DFT results

r2SCAN predicts that orthorhombic CaCuSn2 (Immm) has an average Bader volume of Ca of 15.1 Å^3, an average Bader volume of Cu of 18.6 Å^3 and an average Bader volume of Sn of 30.4 Å^3.